crystal; space group; case; functional; work function [eV]
LaPdAgSn2(100) slab; P4/nmm, #129; 4.6 Å thick film; HISS; 4.31